Simulation summary

elementary step CCHCH2CHCCH2CH2CHO* + O* → CCHCH2CHCCH2CH2CO* + OH* on Ir(111) by r2SCAN+rVV10//rev-vdW-DF2 (remark: not checked against measurements) → reaction energy (each species adsorbed separately) -0.60 eV
the reaction SiI2N(C(CH3)(NCH3))(CH3)* → Me-amd* + SiI2* on Si-terminated IrSi(011) (axes b < a < c), Me-amd: N,N'-dimethylacetamidinate by r2SCAN+rVV10//rev-vdW-DF2 (remark: not checked against measurements) → reaction energy (each species adsorbed separately) -0.48 eV
reaction Ti(CH3CH(CH3)O)3(CH3C(CH3)O)* → Ti(CH3CH(CH3)O)3* + CH3C(CH3)O* on Al-terminated γ-TiAl(110) by RPBE//rev-vdW-DF2 (remark: this method puts whole depositions too far uphill) → reaction energy (each species adsorbed separately) -0.26 eV
bond scission of adsorbed CH2CCH that gives CHCCH* and H* on rhodium (211) by optB88-vdW//rev-vdW-DF2 (remark: not checked against measurements) → reaction energy (each species adsorbed separately) -0.11 eV
reaction Ru(C2H5)(Cp)* → Ru(C2H5)* + (Cp)* on Ru(0001) by r2SCAN+rVV10//rev-vdW-DF2 (remark: this method puts whole depositions too far uphill) → reaction energy (each species adsorbed separately) -0.70 eV
the reaction HN(CH3)2* → CH3NHCH2* + H* on Mo(110) by optB88-vdW//rev-vdW-DF2 (remark: not checked against measurements) → reaction energy (each species adsorbed separately) -0.55 eV
the reaction Al(CH2CHCH2)Cl* → AlCl* + CH2CHCH2* on Al/Ni-terminated NiAl(110) by RPBE//rev-vdW-DF2 (remark: this method puts whole depositions too far uphill) → reaction energy (each species adsorbed separately) 0.31 eV
*Al(CH3)3I → *Al(CH3)3 + *I on Al3Ta(110) (Al-terminated) by RPBE//rev-vdW-DF2 (remark: this method puts whole depositions too far uphill) → reaction energy (each species adsorbed separately) -0.27 eV
Si(100)-(2×1):H with one H per dimer atom, reaction Si-H* + RuCpEt(CO)2 → Si-Ru(C5H5)(CO)2* + C2H6 (RuCpEt(CO)2 = dicarbonyl(cyclopentadienyl)(ethyl)ruthenium), A = 1.18 nm² per cell by optB88-vdW//r2SCAN+rVV10 (remark: not checked against measurements) → reaction energy (from the separated reactants to the adsorbed products) -2.07 eV, reaction energy (from the separated reactants to the separated products) -1.76 eV, desorption energy of the gaseous product 0.31 eV
Cu native-oxide surrogate, Cu2O(100) with 5.6 bridging OH per square nanometer, reaction [C2H5O]* + MoCl5 → Cl* + [C2H5O]MoCl4 at a full inhibitor layer of ethanol (bound by EtOH + OH* → C2H5O* + H2O; 5.6 per nm²), A = 1.43 nm² per cell by r2SCAN+rVV10 (remark: not checked against measurements; other bonds change too) → reaction energy (from the separated reactants to the adsorbed products) -1.45 eV, reaction energy (from the separated reactants to the separated products) -0.92 eV
the reaction SiBrCl2* → SiCl2* + Br* on Si-terminated NbSi2(10-12) by rev-vdW-DF2 (remark: not checked against measurements) → reaction energy (each species adsorbed separately) -0.40 eV
splitting of adsorbed SiBr2Cl into adsorbed SiBrCl and one bromine adatom on the silicon-terminated (10-11) plane of hexagonal MoSi2 by rev-vdW-DF2 (remark: not checked against measurements; the surface itself rearranges) → reaction energy (each species adsorbed separately) -0.94 eV
clean Si0.75Ge0.25(001)-2×1, strained to the lattice of Si (−1.0%), reaction PH3(g) → PH2* + H* (dissociative adsorption) at the two atoms of one dimer (bare Ge and bare Ge), 2.36 nm² cell by rev-vdW-DF2//r2SCAN+rVV10 (remark: not checked against measurements; one random arrangement of the alloy) → reaction energy (from the separated reactants to the product) -1.28 eV
otherwise hydrogen-terminated Si(001) 2x1 surface whose outermost substrate layer is Ge, reaction SiHCl* → Si* + HCl(g) (elimination from an adsorbed fragment; the group's Cl leaves with one of its own H atoms) bridging the two atoms of one dimer (Ge and Ge), A = 2.36 nm² per surface cell by HSE06-D3(BJ)//r2SCAN+rVV10 (remark: not checked against measurements) → reaction energy (to the separated products) 2.35 eV, reaction energy (to the adsorbed products, before desorption) 2.20 eV, desorption energy of the gaseous product 0.15 eV
the reaction Rh(CH2CHCH2)(CO)2* + H* → Rh(CO)2* + CH3CHCH2* on Si-terminated MnP-type RhSi(011) (axes b < a < c) by r2SCAN+rVV10//rev-vdW-DF2 (remark: this method puts whole depositions too far uphill) → reaction energy (each species adsorbed separately) -0.39 eV
amorphous Al2O3 surface with an OH density of 7.2 nm⁻², reaction [C2H3O2]* + Hf(NMe2)4 → NMe2* + [C2H3O2]Hf(NMe2)3* (Hf(NMe2)4 = tetrakis(dimethylamido)hafnium) at a full inhibitor layer of acetic acid (bound by AcOH + OH* → C2H3O2* + H2O; 5.4 per nm²), less one molecule per cell,, A = 1.11 nm² per cell by HSE06-D3(BJ)//r2SCAN+rVV10 (remark: not checked against measurements; in the adsorbed product the ligand only bridges to the surface; one patch of a glass that a learned potential made; the reference layer relaxed to a lower form; the slab has a lower form) → reaction energy (from the separated reactants to the adsorbed products) -0.63 eV
bare (100) face of TiN, reaction HfCl4 → HfCl3* + Cl* at a full inhibitor layer of trimethoxy(propyl)silane (bound by Si(nPr)(OMe)3 → SiC5H13O2* + CH3O*; 1.7 per nm²), A = 1.78 nm² per cell by optB88-vdW//r2SCAN+rVV10 (remark: not checked against measurements) → reaction energy (from the separated reactants to the adsorbed products) -2.35 eV
methylated amorphous SiO2 (a model of SiOCH), with 2.8 Si-CH3 and 1.4 OH per nm², reaction [C2H3O2]* + Ru(EtCp)2 → EtCp* + [C2H3O2]Ru(EtCp) (Ru(EtCp)2 = bis(ethylcyclopentadienyl)ruthenium) at a full inhibitor layer of acetic acid (bound by AcOH + OH* → C2H3O2* + H2O; 0.7 per nm²), 1.45 nm² cell by r2SCAN+rVV10 (remark: not checked against measurements; one patch of a glass that a learned potential made; the slab may have a lower form) → reaction energy (from the separated reactants to the separated products) 2.79 eV
CCCH2CHO* → CH2CHO* + C2* on W(110) by rev-vdW-DF2 (remark: not checked against measurements) → reaction energy (each species adsorbed separately) -0.40 eV
OSG network (SiCOH) of composition Si32C16O48H32 whose bridging units are 25% CH2, reaction Si-C + H2O → Si-OH + H-C of one molecule with one Si-C bond, site-averaged over 3 representative bonds by rev-vdW-DF2 on r2SCAN+rVV10 geometries (remark: the same calculation in r2SCAN+rVV10 missed its lab check on reaction energies; the glass is a bond-switching model) → reaction energy (from the free gas and the empty glass, negative if favourable) -0.24 eV
non-crystalline Si3N4 with 4.3 surface NH2 and 4.3 surface NH per square nanometer, reaction [C4H8O]* + Ru(PhEt)(Et-chd) → [C4H8O]Ru(PhEt)* + Et-chd (Ru(PhEt)(Et-chd) = (1-ethyl-1,4-cyclohexadiene)(ethylbenzene)ruthenium) at a full inhibitor layer of butanal (bound by butanal → C4H8O*; 0.9 per nm²), A = 1.16 nm² per cell by r2SCAN+rVV10 (remark: not checked against measurements; a spectator ligand has slipped on or left its metal; its edge-sharing tetrahedra may be unusually reactive; one patch of a glass that a learned potential made; the slab has a lower form) → reaction energy (from the separated reactants to the adsorbed products) 1.37 eV, reaction energy (from the separated reactants to the separated products) 2.22 eV
SiCl2SiCl3(ads) → SiCl3(ads) + SiCl2(ads) on ZrSi2(021) (Si termination, axis order c < a < b) by r2SCAN+rVV10//rev-vdW-DF2 (remark: not checked against measurements) → reaction energy (each species adsorbed separately) -0.92 eV
reaction Ti(CH3)2Cp2* → Ti(CH2)(CH3)Cp2* + H* on Si-terminated C54-TiSi2(111) by RPBE//rev-vdW-DF2 (remark: this method puts whole depositions too far uphill) → reaction energy (each species adsorbed separately) -0.15 eV
BSG (Si30B8O72, B:Si = 4:15), reaction B-O + NH3 → B-NH2 + H-O of one molecule with one B-O bond, one representative bond, r = 1.36 Å, attacked atom B (neighbors O ×3), leaving atom O (neighbors B ×1, Si ×1, bond angle 145°) by rev-vdW-DF2 on r2SCAN+rVV10 geometries (remark: the same calculation in r2SCAN+rVV10 missed its lab check on reaction energies; the glass is a bond-switching model) → reaction energy (from the free gas and the empty glass, negative if favourable) 0.32 eV